HF adsorbate on the (101) surface of α-cristobalite SiO2 with a single silanol coverage of 4.9 per nm², molecular adsorption, coverage 0.61 nm⁻² by r2SCAN+rVV10 → d_min(H···O) for F-H···O hydrogen bonds donated by the adsorbate 1.53 angstrom, largest adsorption-induced change in F-H bond length 0.052 angstrom